DFT results

1. α-cristobalite SiO2(101) with 4.9 single silanols per nm², N atom (in a molecule with no bond to the surface; bonded to 2 C; accepting an H bond from O) of intact adsorbed imidazole, coverage 0.61 per nm²: r²SCAN+rVV10 shortest N-C bond distance 1.32 Å, longest N-C bond distance 1.38 Å, accepted H-bond length (H···acceptor, O donor) 1.59 Å, z coordinate relative to the highest non-hydrogen atom of the slab without adsorbate 1.4 Å
2. gas-phase dissociative electron attachment e⁻ + AsCl2(NEt2) → AsCl2⁻ + NEt2: ωB97M-V//ωB97X-D3(BJ) (remark: not checked against measurements; a ground state's spin is unsure) 0 K thermochemical threshold energy 0.75 eV